β-Ga2O3/β-AlIn0.5Ga0.5O3 heterostructure (substrate: β-Al0.75Ga1.25O3(010)) by a dielectric-dependent hybrid with spin–orbit coupling (remark: this method failed a lab check: barrier for holes) → valence-band offset (first layer minus the second layer) 0.0418 eV
In0.0625Al0.9375N/GaN heterostructure (substrate: GaN(0001)) by HSE06 with spin–orbit coupling (remark: this method failed a lab check: barrier for holes) → valence-band offset (first layer minus the second layer) -0.521 eV
In0.125Ga0.875N/In0.3125Al0.6875N on In0.3125Al0.6875N(0001) by HSE06 with spin–orbit coupling (remark: this method failed a lab check: barrier for holes) → valence-band offset (first layer minus the second layer) 0.0662 eV
β-Al0.25In0.25Ga1.5O3/β-Al0.5Ga1.5O3 on β-Al0.5Ga1.5O3(001) by a dielectric-dependent hybrid with spin–orbit coupling (remark: this method failed a lab check: barrier for holes) → valence-band offset (first layer minus the second layer) 0.0386 eV
BaSnO3/SrHfO3 heterostructure (substrate: SrHfO3(001)) by a dielectric-dependent hybrid with spin–orbit coupling → valence-band offset (first layer minus the second layer) -0.0703 eV, calculated E_g(first layer) 3.26 eV, calculated E_g(second layer) 6.44 eV
Al0.75Ga0.25N/GaN heterostructure (substrate: GaN(0001)) by HSE06 with spin–orbit coupling (remark: this method failed a lab check: barrier for holes) → valence-band offset (first layer minus the second layer) -0.415 eV
KTaO3/KTa0.5Sb0.5O3 heterostructure (substrate: YInO3(001)) by a dielectric-dependent hybrid with spin–orbit coupling → valence-band offset (first layer minus the second layer) 0.296 eV, calculated E_g(first layer) 3.73 eV, calculated E_g(second layer) 4.79 eV
KNbO3/LaGa0.25Sc0.75O3 heterostructure (substrate: LaScO3(001)) by a dielectric-dependent hybrid with spin–orbit coupling → valence-band offset (first layer minus the second layer) 0.268 eV, calculated E_g(first layer) 2.79 eV, calculated E_g(second layer) 6.35 eV